Computed values

- yttrium oxide iodide (YOI) [P4/nmm]: r2SCAN+U ΔSCF, scaled to measurement first 4f-to-5d absorption energy E_abs of Ce(III) 3.20 eV, Ce³⁺ 5d–4f emission energy 3.04 eV
- O8W3Zn3 [R-3m]: HSE computed band gap 2.01 eV
- Mg2O4Pd [P4122]: r²SCAN magnetic moment per atom 0.00 μB per atom
- PbCu2O4 [I41/a]: r²SCAN density ρ 7.92 g/cm^3, decomposition energy (negative if stable) 27 meV atom⁻¹, E_coh per atom 3.96 eV atom⁻¹, total DOS at the Fermi energy 0.31 per eV per atom
- La31O32PbS16Se8 [Pmm2]: r²SCAN magnetic moment per atom 0.00 μB per atom
- AsGeTa [P4/nmm]: r²SCAN mean atomic volume 16.9 Å³/atom
- La2NS [R-3m], (10-14) surface: r²SCAN specific surface energy 0.67 J/m²
- Cd3F18Y4 [I-43m]: GGA-PBEsol average surface energy of the equilibrium crystal shape 0.60 J/m², equilibrium morphology flatness 1, elongation of the equilibrium morphology 1, sphericity of the Wulff shape 0.98, formation energy of a 5 nm nanoparticle -3.326 eV atom⁻¹
- Au6Si16W9 [I4/mmm]: r²SCAN bulk modulus B0 209 GPa
- Ca18O19Os [R-3]: r²SCAN mean atomic volume 13.4 Å³/atom
- As2CaO6 [P-31m], (10-11) slab: r²SCAN ionization energy 7.40 eV
- As3InO9 [R-3m]: r2SCAN+rVV10 magnetic moment per atom 0.00 μB per atom
- Y2Ir12Si7 [P-6]: r²SCAN enthalpy of formation -0.91 eV atom⁻¹
- Ti3O4 [C2/m], (100) surface, on: cation: r2SCAN+U (remark: with the H2O split) cation-site H2O adsorption energy -0.88 eV
- CHfN2Zr2 [Immm], (001) slab: r²SCAN work function Φ 2.42 eV
- BGaO5Zn2 [Pbam]: HSE magnetic moment per atom 0.00 μB per atom
- Fe11O12 [P-1]: r2SCAN+U density ρ 5.63 g/cm^3, decomposition energy (negative if stable) 40 meV atom⁻¹
- Co9Ge2Zn [P63/mmc]: r²SCAN shear modulus 77 GPa, E 204 GPa
- Ga2Li2MgN8Sr4Zn3 [P1]: HSE computed band gap 2.45 eV
- CuKSnTe2 [Pnma], (102) slab: r2SCAN+rVV10 (remark: may be polar) specific surface energy 0.26 J/m²
- BaCu2O4 [C2/m]: r²SCAN mean atomic volume 15.7 Å³/atom
- CoNi3Pt8 [P-3m1]: r²SCAN enthalpy of formation -0.13 eV atom⁻¹
- Al2FeIr [Fm-3m], (110) slab: r²SCAN work function Φ 4.86 eV
- OSc2Zr [Cmmm], (110) slab: r²SCAN work function Φ 3.52 eV
- Sm2ScAu3Sb4 [I-42d]: r²SCAN mean atomic volume 24.2 Å³/atom
- Ir3P2SiZr3 [Pnma]: r²SCAN mean atomic volume 15.6 Å³/atom
- LiVO2(OH)2 [C2/c], (100) surface: r2SCAN+rVV10 specific surface energy 0.44 J/m²
- AlRu2Ti [P4/mmm]: r²SCAN magnetic moment per atom 0.00 μB per atom
- BaPbAl4O2(BO3)4 [P-1]: r²SCAN density ρ 3.86 g/cm^3, E_coh per atom 6.33 eV atom⁻¹
- As4Be9Te6Zn3 [C222], gap: HSE06, wavelength: 589, thickness: 500: an independent-particle absorption spectrum (r2SCAN, shifted to HSE06's gap) computed absorption onset relative to the band gap 0.56 eV, refractive index at a wavelength of 589 nm 3.20, 589 nm birefringence 0.090
- aluminium oxide (Al2O3) [P-3m1], (0001) slab: r2SCAN+rVV10 ionization energy 9.04 eV
- HgS6Sc2Sn [I41/amd]: HSE computed smallest direct band-gap energy Eg,dir 2.04 eV